DFT results

HSE06@PBE predicts that wurtzite MgS has a calculated band gap Eg of 4.49 eV. r2SCAN+D3(BJ) gives the neutral V_Ga defect (site 2 of 3) in ordered In0.25Ga0.75S in P3m1, #156 (32-atom cell, from the pure elements) a defect formation enthalpy ΔHf of 3.66 eV. r2SCAN meta-GGA gives the ordered Mg0.5Cd0.25Zn0.25O (010) surface in Amm2, #38 (12.0 Å film) an electron affinity (EA) of 4.16 eV. GGA-PBEsol predicts that PdNiGe2 in P21/m has a formation energy of -0.42 eV per atom.